Computed values

a-InGaZnO$_4$ cooled at a rate of 270 × 10¹² K/s, O atom (bonded to 1 In, 1 Ga and 2 Zn at 1.85 to 2.41 Å), defect-free, melt-quenched sample 8 / r²SCAN with semicore states (remark: such values missed their lab check; a learned potential made the glass) / nuclear quadrupole coupling constant C_Q of ¹⁷O -2.48 MHz